Simulation summary

When an isolated Ag adatom at the B-type step (triangular microfacet) on Zr(0001) is calculated with transition-state theory on PBEsol (remark: the same calculation in r2SCAN+rVV10 missed its lab check on barriers), the hopping rate per path along the step edge, at its foot, at 25 °C is 4.8e+07 s⁻¹, the hopping rate per path along the step edge, at its foot, at 100 °C is 3.7e+08 s⁻¹, the hopping rate per path along the step edge, at its foot, at 250 °C is 3.8e+09 s⁻¹ and the hopping rate per path along the step edge, at its foot, at 400 °C is 1.4e+10 s⁻¹.
We ran transition-state theory on PBEsol with r2SCAN+rVV10's prefactor on a single Mg adatom at an A step (with a square microfacet) of Os(0001) (remark: the same calculation in r2SCAN+rVV10 missed its lab check on barriers) and found that its hopping rate per path along the step edge, at its foot, at 25 °C is 2e+06 s⁻¹, its hopping rate per path along the step edge, at its foot, at 100 °C is 3.9e+07 s⁻¹, its hopping rate per path along the step edge, at its foot, at 250 °C is 1.1e+09 s⁻¹ and its hopping rate per path along the step edge, at its foot, at 400 °C is 7.4e+09 s⁻¹.